Si2GeN4 (#1) / PET-OMat-S (machine-learned potential) / energy of mixing from Ge3N4 and Si3N4 in the P31c structure 5.262 meV/atom